Within r2SCAN, GeSiO4 in Cmmm is found to have a hole self-trapping energy of 0.10 eV and a depth of the self-trapped hole's level of 0.98 eV.
Within r2SCAN, triclinic CuBiS(011) in P1, triclinic is found to have a surface energy of 0.32 J/m².
Within HSE06, a neutral missing S atom in tetragonal Sc2SiS in I4_1/amd, tetragonal (μ_S at the S-rich limit) is found to have a formation energy of 4.43 eV.
Within the study of doping limits (r²SCAN+rVV10, against HSE06's band edges), Pr3Si2S8I in C2/c is found to have a n-type doping limit below the conduction-band bottom of 0.62 eV and a p-type doping limit above the valence-band top of 0.35 eV.
Within r²SCAN+U, monoclinic VGaO2 in C2/m, monoclinic is found to have a magnetic moment of 0.00 μB per atom.
rhombohedral ZnZrF6 (zinc hexafluorozirconate) in R-3, rhombohedral was studied in r²SCAN+U, scaled to measurement, where its energy of Mn²⁺'s emission from r2SCAN+U equals 2.11 eV.
Within r²SCAN, against HSE06's band edges, interstitial C in baddeleyite-type tantalum oxynitride is found to have a defect's donor level, below the conduction-band bottom of 1.25 eV and a defect's deepest level, from the nearer band edge of 1.45 eV.
cubic TaAg3S4 in P-43m, cubic was studied in r2SCAN, where its bulk modulus equals 24 GPa.
rhombohedral VSn7O16 in R-3, rhombohedral was studied in r²SCANh (remark: the magnetic order is undecided), where its largest atomic moment equals 0.85 μB, its magnetisation equals 0.05 T and its lead of parallel spins over the best other order equals 0.0 meV per magnetic atom.
Within r²SCAN with the RPA's correction, a neutral missing Pd atom in L12 Pd3Sc is found to have an energy of a vacancy of Pd with the RPA's correction of 2.05 eV.
tetragonal strontium molybdate(001) was studied in r²SCAN+rVV10, where its semilocal electron affinity equals 3.43 eV and its semilocal ionisation energy equals 7.50 eV.
tetragonal InRhSc2(103) in P4/mmm, tetragonal was studied in r2SCAN, where its work function equals 3.67 eV.
Within r2SCAN, orthorhombic CoHoSi2 in Cmcm, orthorhombic is found to have a shear modulus of 66 GPa and a Young's modulus of 171 GPa.
triclinic MoV15Ca16O48 in P-1, triclinic was studied in r²SCAN+U, where its volume equals 10.8 Å³ per atom.
Within r2SCAN, orthorhombic MnTiSi2(010) in Pbam, orthorhombic is found to have a surface energy of 2.07 J/m².
rhombohedral Zr4CaS8(0001) in R-3m, rhombohedral was studied in r²SCAN+rVV10, where its work function equals 2.95 eV.
Within r²SCAN+rVV10, averaged at 300 K, monoclinic Al2Si2O7 in C2/c, monoclinic is found to have a mean hole mass of 4.29 mₑ.
Within HSE06, orthorhombic SnTi3O8 in Immm, orthorhombic is found to have a complexity factor of the electrons in HSE06 of 1.6, an electron mass in HSE06, in the lightest direction of 0.65 mₑ, an electron mass in HSE06, in the heaviest direction of 5.76 mₑ, a least vertical distance from the electrons' band to the next, near its edge, in HSE06 of 0.19 eV, an assured complexity factor of the electrons in HSE06 of 1.5 and an assured density-of-states mass of the electrons in HSE06 of 1.26 mₑ.
In the lab, PbS (phase not stated) shows a band gap of 0.41 eV (direct, bulk). Within GW (G0W0 from r²SCAN), orthorhombic PbS (lead sulfide) in Pnma, orthorhombic (start: r²SCAN) is found to have a theoretical band gap of 1.80 eV.
tetragonal Au5AgSi in P4/mmm, tetragonal was studied in r2SCAN, where its bulk modulus equals 138 GPa.
The (010) surface of AgGe2Te3 in Immm was studied in r²SCAN+rVV10, where its surface energy equals 0.42 J/m².
Within r²SCAN+rVV10, Ba2MgP2 in Cmc21 is found to have a density of 3.97 g/cm³, an energy above competing phases of -14 meV/atom and a cohesive energy of 3.88 eV/atom.
Within r2SCAN, the (10-12) surface of SrAl2Ge2 in P-3m1 is found to have a surface energy of 0.80 J/m².
monoclinic NbTi2O5(001) in C2/m, monoclinic was studied in RPBE, where its adsorption energy of H by RPBE equals 0.082 eV.